First-principles data

compound, symmetry, system, theory, remark, static relative permittivity, experiment
CdH5Rb3, I4/mcm, -, DFT-r2SCAN, -, 8.1, -
Li3SbTe4, I-42m, -, DFT-r2SCAN, doubtful, 8.9, -
wurtzite BeO, P63mc, +2% uniaxial strain along [1-100], SG4, -, 7.2, unstrained BeO (P63mc): static permittivity = 6.7 (ceramic)
CaO2Zn, Pnma, -, DFT-PBEsol, -, 22.5, -
BaC2, C2/m, -, r2SCAN+D3(BJ)-ATM, -, 9.7, -
CdO3Sn, P21/m, under uniaxial strain of -2.25% in the [010] direction, DFT-r2SCAN, -, 9.3, -
PtGeS, P213, -, DFT-PBEsol, -, 24.1, -
MgCdZn4Se2Te4, C222, +1.2% shear strain between [100] and [010], DFT-PBEsol, doubtful, 10.9, -
SrCu2O2, I41/amd, -, DFT-r2SCAN, -, 13.5, -
BaMg3N4Sn, Cm, -, DFT-r2SCAN, -, 17.3, -
CsHO, Cmc21, biaxially strained by -1.5% in the (001) plane, DFT-PBEsol, -, 12.2, -
AcAlTe2, P21/m, -, DFT-PBEsol, doubtful, 30.0, -
Ba2LuO6P, Fm-3m, "(001) plane strained biaxially by +1.6%, remaining dimensions unchanged", DFT-r2SCAN, -, 25.6, -
ordered In0.4Al0.6As, I-4m2, -, DFT-r2SCAN, -, 11.9, -
Be3CdSeTe3, R3m, -, DFT-r2SCAN, -, 9.6, -
GeO4Sr2, Ama2, biaxially strained by -3% in the (010) plane, DFT-PBEsol, -, 11.9, -
GeMg2N4Pb, Pmn21, -, DFT-r2SCAN, doubtful, 11.2, -
CaO3Sn, Cmcm, "uniaxial strain ∥ [100]: +2%, transverse dimensions constant", DFT-PBEsol, -, 14.5, "unstrained CaO3Sn (perovskite, Pnma): static permittivity = 14 (ceramic, 293 K, at 1 MHz)"
Cs2GeH6Si, Pm, -, DFT-PBEsol, -, 6.9, -
Rb2S2Te, Cmc21, -, DFT-PBEsol, doubtful, 11.8, -
In2LaO6Sc, R-3, "uniaxial strain ∥ [11-20]: +1.6%, transverse dimensions constant", DFT-r2SCAN, -, 16.1, -
PtSSi, Pca21, -, DFT-PBEsol, -, 19.5, -